Calculated properties

Rb2LiAlF6 (R-3m) by GGA-PBE → calculated band gap 7.1 eV